Simulation summary

With r2SCAN meta-GGA, we obtain for Cl at the Σ13 (431)[-111] symmetric tilt grain boundary in fcc Cu (substituting for Cu, 1.02 solute atoms per nm²) a d_min(Cl-Cu) of 2.29 angstrom, a Bader partial charge on the Cl solute of -0.62 e and an additional expansion perpendicular to the boundary plane vs. the clean boundary of 0.08 angstrom.